Computed values

[PET-MAD-S 1.6 (machine-learned potential)] TiMoN in P4/nmm: formation energy per atom = -1.25 eV per atom
[LDA] CuAgGeSeTe₂ in P2₁ (remark: doubtful: it includes the strain energy of another functional's geometry): enthalpy of mixing ΔH_mix from the Cmc21 end members Ag₂GeSeTe₂ and Cu₂GeSeTe₂ = -13.83 meV/atom